{"compound": "cesium auride", "space_group": "Pm-3m, No. 221", "system": "carriers: holes", "method": "a model fitted to full electron-phonon transport (PBEsol, on bands fitted to HSE06's, with spin-orbit coupling)", "maximum p-type power factor (direction-averaged, from a model fitted to full matrix elements) [μW/(cm K²)]": 4.7}